Computed values

SrPd₂SiAs (space group I4mm, #107) by HSE12s -> DOS near EF (about ±0.2 eV) 0.340 states/eV per atom
BeCdHgTe₃ (space group P3m1, #156) by DFT-PBEsol (remark: without LO-TO splitting) -> highest-frequency Γ mode without LO–TO splitting 461 cm-1
PtCu₅ (space group P6̄2m, #189) by DFT (r2SCAN) -> V/N 12 Å³/atom
YAgSi (space group P6̄2m, #189) by LDA (VWN) -> DOS near EF (about ±0.2 eV) 0.165 states/eV per atom
half-Heusler VCoSb, pressurized to 2.5 GPa by MACE-MPA-0 (machine-learned potential) (remark: without LO-TO splitting) -> highest-frequency Γ mode without LO–TO splitting 223 cm-1
Zr₃CuAu₂Ga₃Sn₃ (space group P1̄, #2), -3% biaxial strain parallel to (010), zero out-of-plane strain by r²SCAN+SOC -> DOS near EF (about ±0.4 eV) 0.360 states/eV per atom
Na₂Al₂OSe₃ (space group C2, #5) by r²SCAN+D4 -> directionally averaged hole effective mass (harmonic mean) 1.148 m_e
rock-salt SrO, -2.4% strain along [111], no Poisson relaxation by r²SCAN+D4 -> calculated direct band gap 3.821 eV; vs observed: unstrained SrO (NaCl type, Fm-3m): smallest direct gap 5.79 eV (single crystal, 2 K, direct gap at X point)
BaCN₂ (space group R3̄m, #166) by DFT (r2SCAN) -> V/N 20 Å³/atom
CaPtAs (space group P6̄m2, #187) by vdW-DF2 -> ρλ product along [001] 20.69 10⁻¹⁶ Ω m²
HfTiPt₂W₂ (space group Imm2, #44) by hybrid DFT (HSE06) -> bulk modulus B 226 GPa
ZrTiSnSe₆ (space group P3m1, #156), +0.5% strain applied along the [0001] axis by rVV10 -> DOS near EF (about ±0.2 eV) 0.158 states/eV per atom, total energy per atom referenced to zero strain 0.062 meV/atom, σ (uniaxial, tension positive) 0.174 GPa
PbSi₃C₃Sn (space group Pm, #6) by DFT (r2SCAN) (remark: doubtful: two programs disagree under PBEsol) -> length of lattice vector c 6.459 angstrom, angle β between the conventional lattice vectors a and c 90.69 deg, avg. NN distance at the Pb site (4 neighbors) 2.677 angstrom
AuIrSe₂ (space group R3̄m, #166), at the lattice parameters of AuIrS₂ by hybrid DFT (HSE06) -> calculated E_gap 1.7 eV
Sc₆P₃TeSe₂ (space group C2/m, #12) by r²SCAN+D3(BJ) -> V/N 20 Å³/atom
Mg₂LaCdP₃ (space group P6₃/mmc, #194) by hybrid DFT (HSE06) -> lowest zone-centre optic mode frequency (negative when imaginary) 15.66 cm-1